DFT results

When Hᵢ in orthorhombic aluminum molybdate (No. 60) is calculated with r²SCAN with HSE06 band edges, the zero-phonon line (ZPL) for hole capture at q = 0 is 3.85 eV, the relaxation energy for hole capture in charge state 0 is 1.19 eV, the mean energy of the phonons coupled to hole capture by a centre of charge 0 is 81 meV, the S (Huang–Rhys, lower bound) for h⁺ capture at q = 0 is 14.8, the classical energy barrier for hole capture by multiphonon emission at charge 0 is 1.48 eV and the PL peak position for radiative hole capture by the 0 charge state is 2.66 eV. We ran r2SCAN on a (100)-oriented monoclinic Pb₃O(OH)₂I₂ surface (No. 12) (I-terminated, with Pb beneath, from the bulk band edges) and found that its E_vac − E_VBM is 6.19 eV. We ran r²SCAN+rVV10 on monoclinic Y₃RuI₃ (No. 11) and found that its computed bandgap is 0.00 eV. When a (001)-oriented tetragonal NdRh₂Ge₂ surface (No. 139) (Ge-terminated, with 2 Rh beneath) is calculated with r2SCAN, the vacuum work function is 4.60 eV. When S on P's site next to a vacancy of P in zinc-blende GaP (F-43m) is calculated with HSE06 (remark: the host may rearrange around S_P–v_P(0); S_P–v_P can rearrange into a lower defect), the defect magnetic moment μ in the q = 0 state is 0 μ_B. When the (100) surface of C11H10Cl2CuIN2S2 (P-1) (ending in Cl over H) is calculated with r²SCAN+rVV10, the isotropic part of the surface stress tensor (positive for tension) is -0.1 N/m. We ran r2SCAN on a (10-10)-oriented hexagonal ScRu₆P₄ surface (No. 187) (terminated by half a plane of Ru, with 2 P beneath and, on the other side, terminated by half a plane of Ru, with 2 Ru beneath) and found that its γ_avg is 2.39 J m⁻² and its half the trace of the mean surface stress tensor (tensile positive) is 1.7 N/m. We ran r²SCAN with HSE06 band edges on Va_{N} in orthorhombic Mg₂VN₃ (No. 36) (Wyckoff site 8b, x = 0.15, y = 0.18, z = 0.58, growth conditions minimizing the defect formation energy) (remark: further charges may be stable) and found that its E_form (EF at midgap) is 0.97 eV. When a (10-1)-oriented monoclinic Mn₃O(PO₄)₃ surface (No. 11) (terminated by half a plane of O, with P beneath) is calculated with r2SCAN (remark: The work function lies outside the usual range, so it may be wrong), the vacuum work function is 9.07 eV. We ran DD-RSH-CAM on Va_{As} in orthorhombic Rb₂Mg₅As₄ (No. 63) (8f lattice site located at 0, 0.27, 0.1) and found that its triple donor level (+3/+2) above Ev is 0.22 eV, its triple donor level (+3/+2) below Ec is 2.20 eV, its double donor level (+2/+1) above Ev is 0.61 eV, its double donor level (+2/+1) below Ec is 1.81 eV, its donor level (+1/0) above Ev is 2.00 eV and its donor level (+1/0) below Ec is 0.42 eV. When Bi_{Te} in monoclinic bismuth telluroiodide (No. 11) is calculated with r²SCAN+rVV10 with HSE06 band edges (remark: further charges may be stable), the transition level (+3/0) above Ev is 0.29 eV, the transition level (+3/0) below Ec is 1.44 eV, the acceptor level (0/-1) above Ev is 0.61 eV and the acceptor level (0/-1) below Ec is 1.12 eV. When a (001)-oriented tetragonal copper selenophosphate surface (No. 121) (terminated by half a plane of Cu, with 2 Se beneath, from the bulk band edges) is calculated with HSE06, the E_vac − E_VBM is 5.00 eV.